First-principles data

1. AgMg2InTe4 (space group I-42m), carriers: holes: PBEsol, with the gap widened to HSE06's electronic part of the relative permittivity after widening the bandgap to that of HSE06 6.8, static permittivity ε<sub>s</sub> (HSE06-corrected band gap) 9.2
2. intermetallic LiTiIrAl (space group F-43m, no. 216), (110) surface: r2SCAN meta-GGA specific surface energy 1.90 J m-2